orthorhombic Hf3Zr2TiAu3Cu3 (Cmm2)
functional: r2SCAN meta-GGA
ΔE_f: -0.35 eV per atom

tetragonal SrRhGe3 (I4mm)
functional: DFT (PBEsol)
ΔE_f: -0.63 eV per atom

TaMoN2 (Cmc21)
functional: DFT (PBEsol)
ΔE_f: -0.95 eV per atom

tetragonal Ge13C (I-4m2)
functional: DFT (PBEsol)
ΔE_f: 0.19 eV per atom

Al2C3 (C2/m)
functional: r2SCAN meta-GGA
ΔE_f: 0.53 eV per atom

trigonal In4P3As (P3m1)
functional: DFT-LDA
ΔE_f: -0.19 eV per atom

tetragonal Pt2CdCu (P4/mmm)
functional: r2SCAN meta-GGA
ΔE_f: -0.28 eV per atom

Ba2HfS2Se2 (I4/mmm)
functional: DFT (PBEsol)
ΔE_f: -1.94 eV per atom

hexagonal LuPdSi (P6_3/mmc)
functional: LAK
ΔE_f: -0.80 eV per atom

cubic Be5Pd (F-43m)
functional: OFR2
ΔE_f: -0.31 eV per atom

cubic ZnNiP (F-43m)
functional: RPA@r2SCAN
ΔE_f: -0.15 eV per atom

rhombohedral MgTa2C (R3m)
functional: MACE-MPA-0 (machine-learned potential)
ΔE_f: -0.30 eV per atom

orthorhombic Ac2Lu2TeS5 (Amm2)
functional: r2SCAN+D3(BJ)-ATM
ΔE_f: -2.37 eV per atom

trigonal KCu3Se2 (P-3m1)
functional: HSE06 hybrid DFT
ΔE_f: -0.60 eV per atom

tetragonal Sc4HfAg (P4/mmm)
functional: r2SCAN+rVV10
ΔE_f: -0.03 eV per atom

triclinic LiCuGa2SeS3 (P1)
functional: rMS-RPBEl
remark: doubtful: it includes the strain energy of another functional's geometry
ΔE_f: -0.70 eV per atom

triclinic In2SeS5 (P1)
functional: r2SCAN+D3(BJ)
ΔE_f: -0.44 eV per atom

trigonal Ir2In3 (P-3m1)
functional: PET-OMat-S (machine-learned potential)
ΔE_f: -0.13 eV per atom

tetragonal Mg2Zn2SeTe3 (P-4m2)
functional: DFT (PBEsol)
ΔE_f: -0.64 eV per atom

orthorhombic Co9Al2Ga (Immm)
functional: rev-vdW-DF2
remark: doubtful: it includes the strain energy of another functional's geometry
ΔE_f: -0.18 eV per atom

Ni3Co2Cu (P-3m1)
functional: DFT (PBEsol)
ΔE_f: 0.15 eV per atom

monoclinic Cu2HgSnS3Te (Cm)
functional: r2SCAN+SOC
ΔE_f: -0.33 eV per atom

RbVN2 (Fd-3m)
functional: r2SCAN meta-GGA
ΔE_f: -0.94 eV per atom

NaLi2V3O6 (Cm)
functional: r2SCAN meta-GGA
ΔE_f: -2.47 eV per atom